r2SCAN on HSE06 geometries run on 4H-carborundum, defect pair of a Cl atom occupying a C lattice site and an As atom occupying a Si lattice site (Cl_C–As_Si), 4H polytype, charge +1, spin 1/2, on the hexagonal site of C and the hexagonal site of Si, about Cs symmetry, nucleus: C with 4 Si at 1.86 to 1.89 Å, 4.39 Å from the atom with the most spin, mean of 2 alike (remark: in a test radical the isotropic part was over 25% off the all-electron value) finished: carbon-13 contact hyperfine coupling = 23.8 MHz, b(¹³C) (where A∥ = a + 2b) = 1.06 MHz
DD-PBE0 on HSE06 geometries run on diamond (carbon), defect pair of a N substitutional and a Ge substitutional (N_C–Ge_C), charge 0, spin 1/2, about Cs symmetry, nucleus: C with 4 C at 1.53 to 1.55 Å, 2.35 Å from the atom with the most spin finished: carbon-13 contact hyperfine coupling = 22.1 MHz, b(¹³C) (where A∥ = a + 2b) = 1.91 MHz, spin density integrated over the atom's Voronoi cell = 0.019 electrons